First-principles data

When Zn$_{3}$Mg$_{2}$S$_{4}$Te (space group #160) is calculated with DFT-LDA (remark: doubtful: the gap is so narrow that the bands may be inverted), the harmonic mean of the directional hole effective masses is 0.335 m0.
We ran r2SCAN meta-GGA on Zn$_{2}$HgCdS$_{4}$ (space group #121) and found that its harmonic mean of the directional hole effective masses is 0.325 m0.
When Rb$_{4}$ZnCdGeSn (space group #8) is calculated with r2SCAN meta-GGA, the harmonic mean of the directional hole effective masses is 1.130 m0.
When SnZrHf$_{2}$S$_{8}$ (space group #1) (at 0.5 GPa) is calculated with r2SCAN+D3(BJ), the harmonic mean of the directional hole effective masses is 0.755 m0.
We ran DFT (PBEsol) on WGd$_{2}$O$_{6}$ (space group #121) and found that its harmonic mean of the directional hole effective masses is 2.393 m0 and its highest spin magnetic moment among all atomic sites is 6.784 μB.
When CdHg2ZnS4 (space group P3m1) is calculated with AM05, the harmonic mean of the directional hole effective masses is 0.157 m0, the Voigt–Reuss–Hill shear modulus is 17.04 GPa, the modulus of elasticity (Hill average) is 46.80 GPa, the elastic constant C$_{11}$ is 80.77 GPa and the elastic constant C$_{12}$ is 50.45 GPa.
We ran HISS on RuN$_{3}$O$_{3}$Br (space group #186) (on the lattice of FeN3O3Br) (remark: doubtful) and found that its harmonic mean of the directional hole effective masses is 2.138 m0.
We ran GAM on HfSiO4 (space group I41/amd) (-0.5% uniaxial strain along [001]) and found that its harmonic mean of the directional hole effective masses is 2.586 m0, its total energy per atom referenced to zero strain is 0.344 meV/atom and its uniaxial normal stress (compression negative) is -1.821 GPa.
We ran rVV10 on C$_{6}$H$_{18}$Cr$_{2}$N$_{12}$ (space group #148) (-0.8% uniaxial strain along [1-100]) (remark: doubtful) and found that its harmonic mean of the directional hole effective masses is 7.273 m0.
When GaYO$_{3}$ (space group #99) (on the lattice of BiGaO3) is calculated with vdW-DF, the harmonic mean of the directional hole effective masses is 1.035 m0.
When CdLi$_{2}$STe (space group #156) is calculated with r2SCAN+SOC, the harmonic mean of the directional hole effective masses is 0.343 m0.
When Zn$_{3}$CdS$_{3}$Se (space group #156) is calculated with WC, the harmonic mean of the directional hole effective masses is 0.380 m0, the Voigt–Reuss–Hill shear modulus is 22.81 GPa, the modulus of elasticity (Hill average) is 61.53 GPa, the elastic constant C$_{11}$ is 101.7 GPa and the elastic constant C$_{12}$ is 52.86 GPa.
When rock-salt RbF (space group Fm-3m) is calculated with LDA (VWN) (remark: doubtful), the harmonic mean of the directional hole effective masses is 2.724 m0.
We ran DFT-LDA on CClN (space group Pmmn) (at 3 GPa) and found that its harmonic mean of the directional hole effective masses is 1.758 m0.
We ran DFT (PBEsol) on BiAlMg$_{2}$O$_{6}$ (space group #146) (+1.6% biaxial strain in the (0001) plane, other dimensions held) (remark: doubtful) and found that its harmonic mean of the directional hole effective masses is 2.191 m0.
We ran DFT (PBEsol) on InCaCl$_{3}$ (space group #160) (remark: doubtful) and found that its harmonic mean of the directional hole effective masses is 2.272 m0.